When the reaction ZrI3* + F* + HI(g) → ZrI4* + HF(g) at the added Zr atom (originally bonded to 6 F) on β-ZrF4(100) with one added ZrF4 unit (1.54 nm² cell) is calculated with HSE06-D3(BJ)//r2SCAN+rVV10 (remark: not checked against measurements), the reaction energy of the ligand's uptake is 0.55 eV. We ran r2SCAN+rVV10 on the reaction Ga* + CO(g) → Ga(CO)* at a top Ga atom (originally bonded to 5 F) on GaF₃(011̄2) surface at its five-coordinated site (simulation cell with a 2.01 nm² cross-section parallel to the surface) (remark: not checked against measurements) and found that its reaction energy of the ligand's uptake is -1.00 eV. We ran ωB97M-V//r2SCAN+rVV10 on the reaction AlI2* + F* + HI(g) → AlI3* + HF(g) at a top Al atom (originally bonded to 6 F) on alpha-AlF₃ (011̄2), 6-fold coordinated site (simulation cell with a 1.92 nm² cross-section parallel to the surface) (remark: not checked against measurements; a state may be metastable) and found that its reaction energy of the ligand's uptake is 2.18 eV. When the reaction Pb* + F* + HI(g) → PbI* + HF(g) at a top Pb atom (originally bonded to 7 F) on (111) face of β-PbF₂ (simulation cell with a 1.35 nm² cross-section parallel to the surface) is calculated with HSE06-D3(BJ)//r2SCAN+rVV10 (remark: not checked against measurements; may include a rearrangement of the surface), the reaction energy of the ligand's uptake is -0.69 eV. We ran rev-vdW-DF2//r2SCAN+rVV10 on the reaction Sc* + F* + H2O(g) → Sc(OH)* + HF(g) at a top Sc atom (originally bonded to 5 F) on ScF₃(100) surface at its five-coordinated site (simulation cell with a 1.62 nm² cross-section parallel to the surface) (remark: not checked against measurements; includes a rearrangement of the surface) and found that its reaction energy of the ligand's uptake is 0.47 eV. When the reaction Sn(OCH3)2* + F* + CH3OH(g) → Sn(OCH3)3* + HF(g) at a top Sn atom (originally bonded to 5 O and 1 F) on fluorinated rutile SnO₂(110) surface with F coverage of 9.3 nm⁻² (simulation cell with a 1.29 nm² cross-section parallel to the surface) is calculated with r2SCAN+rVV10 (remark: not checked against measurements; a state may be metastable; sensitive to the slab's thickness; the last uptake includes an O atom's return to its site), the reaction energy of the ligand's uptake is 1.31 eV. When the reaction Zr* + F* + H2(g) → ZrH* + HF(g) at a top Zr atom (originally bonded to 6 F) on (1̄11) face of β-ZrF₄ (simulation cell with a 1.80 nm² cross-section parallel to the surface) is calculated with r2SCAN+rVV10 (remark: not checked against measurements), the reaction energy of the ligand's uptake is 2.38 eV. We ran HSE06-D3(BJ)//r2SCAN+rVV10 on the reaction Zr(CH3CN)* + CH3CN(g) → Zr(CH3CN)2* at a top Zr atom (originally bonded to 6 F; already out on the surface, 6.4 Å from its lattice site) on fluorine-terminated m-ZrO₂(1̄11) with a F surface density of 18.0 nm⁻² (rebuilt surface structure, A_cell = 1.33 nm²) (remark: not checked against measurements; a state may be metastable; includes a rearrangement of the surface; the surface has many rebuilt forms, and lower ones may exist; the surface is metastable, as it has a lower form) and found that its reaction energy of the ligand's uptake is -1.34 eV.